Zn₃Ni₂Ca in P6/mmm, DFT-r2SCAN optimised crystal structure | HSE06 + Boltzmann transport with a constant mean free path (remark: the same calculation in r2SCAN missed its lab check; may not be converged; so anisotropic that a polycrystal's value can lie far from the mean) | apparent carrier density from the size of the mean Hall coefficient at 295 K: 9.61 ×10²² cm⁻³ | Hall mobility at 295 K per nm of mean free path: 0.558 cm²/(V s)
Be₂CaGe₂ in P4/nmm, DFT-r2SCAN optimised crystal structure | r2SCAN + SOC + Boltzmann transport with a constant mean free path (remark: the same calculation in r2SCAN missed its lab check; so anisotropic that a polycrystal's value can lie far from the mean) | apparent carrier density from the size of the mean Hall coefficient at 295 K: 1.31 ×10²² cm⁻³ | Hall mobility at 295 K per nm of mean free path: 2.23 cm²/(V s)
Sn₃Pd in Cmce, r2SCAN-optimized geometry with lattice parameters b < c < a | r2SCAN + Boltzmann transport with a constant mean free path (remark: this method missed its lab check; the bands' parts of the mean Hall coefficient nearly cancel, so unequal scattering could change even its sign) | apparent carrier density from the size of the mean Hall coefficient at 295 K: 4.46 ×10²² cm⁻³ | Hall mobility at 295 K per nm of mean free path: 0.752 cm²/(V s)
Pd₂YSi₂ in I4/mmm, DFT-r2SCAN optimised crystal structure | HSE06 + Boltzmann transport with a constant mean free path (remark: the same calculation in r2SCAN missed its lab check) | apparent carrier density from the size of the mean Hall coefficient at 295 K: 11.5 ×10²² cm⁻³ | Hall mobility at 295 K per nm of mean free path: 0.479 cm²/(V s)
La2RhIn8 in P4/mmm, r2SCAN structure | HSE06 + Boltzmann transport with a constant mean free path (remark: the same calculation in r2SCAN missed its lab check; so anisotropic that a polycrystal's value can lie far from the mean) | apparent carrier density from the size of the mean Hall coefficient at 295 K: 1.55 ×10²² cm⁻³ | Hall mobility at 295 K per nm of mean free path: 2.25 cm²/(V s)
B19 RhMo, r2SCAN cell and atomic positions, with c > a > b | PBEsol + Boltzmann transport with a constant mean free path (remark: the same calculation in r2SCAN missed its lab check; the lattice has imaginary phonons at 295 K in one or more functionals) | apparent carrier density from the size of the mean Hall coefficient at 295 K: 4.28 ×10²² cm⁻³ | Hall mobility at 295 K per nm of mean free path: 2.28 cm²/(V s)
Pd₂LuSi in Pnma, r2SCAN-optimized geometry, lattice parameters a > b > c | HSE06 + Boltzmann transport with a constant mean free path (remark: the same calculation in r2SCAN missed its lab check; so anisotropic that a polycrystal's value can lie far from the mean) | apparent carrier density from the size of the mean Hall coefficient at 295 K: 1.24 ×10²² cm⁻³ | Hall mobility at 295 K per nm of mean free path: 1.65 cm²/(V s)
AgCuO2 in C2/m, r2SCAN structure, axes b < c < a | r2SCAN + Boltzmann transport with a constant mean free path (remark: this method missed its lab check; its Fermi surface is small, so slight doping could change this greatly; it has a gap, or nearly one, in some functional, so may be no metal; the lattice has imaginary phonons at 295 K in one or more functionals; the bands' parts of the mean Hall coefficient nearly cancel, so unequal scattering could change even its sign; so anisotropic that a polycrystal's value can lie far from the mean) | apparent carrier density from the size of the mean Hall coefficient at 295 K: 0.288 ×10²² cm⁻³ | Hall mobility at 295 K per nm of mean free path: 1.27 cm²/(V s)
CrBa₃N₃ in P6₃/m, DFT-r2SCAN optimised crystal structure | PBEsol + Boltzmann transport with a constant mean free path (remark: the same calculation in r2SCAN missed its lab check; the structure isn't fully relaxed; so anisotropic that a polycrystal's value can lie far from the mean; numerically unsure, as it hardly conducts in one direction) | apparent carrier density from the size of the mean Hall coefficient at 295 K: 0.0386 ×10²² cm⁻³
anyuiite (Pb₂Au), DFT-r2SCAN optimised crystal structure | HSE06 + Boltzmann transport with a constant mean free path (remark: the same calculation in r2SCAN missed its lab check) | apparent carrier density from the size of the mean Hall coefficient at 295 K: 12.9 ×10²² cm⁻³ | Hall mobility at 295 K per nm of mean free path: 0.322 cm²/(V s)
L21 InZrCu₂, DFT-r2SCAN optimised crystal structure | r2SCAN + SOC + Boltzmann transport with a constant mean free path (remark: the same calculation in r2SCAN missed its lab check) | apparent carrier density from the size of the mean Hall coefficient at 295 K: 2.76 ×10²² cm⁻³ | Hall mobility at 295 K per nm of mean free path: 1.73 cm²/(V s)
PtSn4-type Sn₄Ir, r2SCAN cell and atomic positions, with b > a > c | PBEsol + Boltzmann transport with a constant mean free path (remark: the same calculation in r2SCAN missed its lab check) | apparent carrier density from the size of the mean Hall coefficient at 295 K: 1.33 ×10²² cm⁻³ | Hall mobility at 295 K per nm of mean free path: 2.49 cm²/(V s)
CsCl-type MgRh in Pm-3m, r2SCAN structure | LAK + Boltzmann transport with a constant mean free path (remark: the same calculation in r2SCAN missed its lab check) | apparent carrier density from the size of the mean Hall coefficient at 295 K: 6.39 ×10²² cm⁻³ | Hall mobility at 295 K per nm of mean free path: 1.26 cm²/(V s)
OsScB₂ in Pnma, r2SCAN cell and atomic positions, with c > a > b | r2SCAN + Boltzmann transport with a constant mean free path (remark: this method missed its lab check; the bands' parts of the mean Hall coefficient nearly cancel, so unequal scattering could change even its sign) | apparent carrier density from the size of the mean Hall coefficient at 295 K: 2.19 ×10²² cm⁻³ | Hall mobility at 295 K per nm of mean free path: 0.948 cm²/(V s)
SnIrLu in P6̄2m, DFT-r2SCAN optimised crystal structure | r2SCAN + SOC + Boltzmann transport with a constant mean free path (remark: the same calculation in r2SCAN missed its lab check; so anisotropic that a polycrystal's value can lie far from the mean) | apparent carrier density from the size of the mean Hall coefficient at 295 K: 1.70 ×10²² cm⁻³ | Hall mobility at 295 K per nm of mean free path: 1.89 cm²/(V s)
Y2Ir3Si5 in Ibam, r2SCAN structure, axes c < a < b | LAK + Boltzmann transport with a constant mean free path (remark: the same calculation in r2SCAN missed its lab check) | apparent carrier density from the size of the mean Hall coefficient at 295 K: 4.17 ×10²² cm⁻³ | Hall mobility at 295 K per nm of mean free path: 0.513 cm²/(V s)